Computed values

| Crystal | Symmetry | Case | Theory | Remark | Result | expt. |
|---|---|---|---|---|---|---|
| Li₄HF₃ | Pm-3m | neutral missing H atom, periodic cell with 32 atoms | GW (G₀W₀@r2SCAN) | doubtful | calculated max. energy gap near EF 4.510 eV | - |
| A-type yttrium(III) oxide | P-3m1 | - | GW (G₀W₀@HSE06) | - | calculated max. energy gap near EF 6.324 eV; calculated occupied-unoccupied gap 6.324 eV | Y2O3 (cubic, Ia-3): band gap 5.6 eV |